DFT results

bare Si(100) p(2×2) surface with tilted dimers, surface Si atom (bonded to 3 Si, and to O of the adsorbate; 1.4 Å below the adsorbate-free surface's top heavy atom) beside reacted N2O (split into N2 (with no bond to the surface) and O (on Si)), coverage 0.85 per nm²; r2SCAN on r2SCAN+rVV10 geometries (remark: other products may be lower); Bader charge of Si (ground state): 0.72 e; Bader charge of Si (with the core hole, counting its charge): -0.30 e